| Formula | Space group | Case | Theory | Remark | Harmonic wavenumber [cm-1] |
|---|---|---|---|---|---|
| quartz (SiO2) | No. 154 | native Si interstitial (Si_i), charge +2, C1 symmetry, local vibrational mode: the 2nd highest of 3 found about its light atoms, mostly of atoms other than the defect's Si, in a phonon gap | PBEsol at r2SCAN's lattice | its lab check passed, but had no case like this; further local modes may be missing | 978 |
| otherwise H-covered Si(001)-2×1 | - | band of the umbrella of GeH3 bonded to Ge (one mode per cell) at the reacting site after the step GeH4(g) → GeH3* + H* (at the two atoms of one dimer (bare Si and bare Ge)), 2.4 nm² cell | rev-vdW-DF2 | the product may have lower forms | 744 |
| β-Si3N4(0001) covered with NH2 (6.0 nm⁻²) and NH (6.0 nm⁻²) | - | gain peak (mostly the N-H stretch of hydrogen-bonded NH bonded to two Si; the lower in wavenumber of 2 such) in the infrared difference spectrum (after less before, reacting groups only, field normal to the surface, 20 cm-1 line width) of the step N-H* + SiMe3Cl → N-SiMe2Cl* + CH4, 1.5 nm² cell | r2SCAN+rVV10 | such values missed their lab check in r2SCAN+rVV10; the product may have lower forms | 3161 |